Q: What does optB88-vdW//rev-vdW-DF2 give for Al(CH3)2Br on the (321) surface of molybdenum (remark: the same calculation in rev-vdW-DF2 missed its lab check on binding energies; some starts fell apart, so it may be short-lived)?
A: The harmonic free energy of adsorption at 10 Pa and 200 °C is -1.37 eV, the harmonic free energy of adsorption at 10 Pa and 300 °C is -1.07 eV and the harmonic free energy of adsorption at 10 Pa and 400 °C is -0.78 eV.